Computed values

- LiNa2PS4 in I-42m: r2SCAN shifted to the HSE06 gap refractive index at 589 nm (across c) 2.14, refractive index at 589 nm (along c) 2.20
- Fe4ZrYSi4 in P4/mmm: r2SCAN interband ε2 (3 eV) 11, interband ε2 (5 eV) 9.2
- FeMnZr2 in Fm-3m: r2SCAN interband ε2 (3 eV) 13, interband ε2 (5 eV) 11
- CuK4RbO2Se in P4/mmm: r2SCAN+rVV10 energy above hull 0.0 meV/atom, cohesive energy 3.14 eV/atom, density 2.81 g/cm³